First-principles data

Ti2FeNi [Fm-3m]
functional: r2SCAN
wavelength at the reflectance minimum: 460 nm
reflectance at the dip: 49 %

NiCrTeO6 [P-31c]
functional: r²SCAN+U
spin polarisation P(EF): -100 %

tetragonal Ca2Pd4GeP3 [P-4m2]
functional: r2SCAN
Ca-3d N(EF) per eV per Ca atom: 0.29
Pd-4d N(EF) per eV per Pd atom: 0.40
Ge-4s N(EF) per eV per Ge atom: 0.14
Ge-4p N(EF) per eV per Ge atom: 0.34
P-3p N(EF) per eV per P atom: 0.58

tetragonal Zr2Ni2Sn [P42/mnm]
functional: r2SCAN
second-order elastic constant C11: 232 GPa
second-order elastic constant C12: 106 GPa
second-order elastic constant C13: 101 GPa
second-order elastic constant C33: 222 GPa
second-order elastic constant C44: 74.6 GPa
second-order elastic constant C66: 70.2 GPa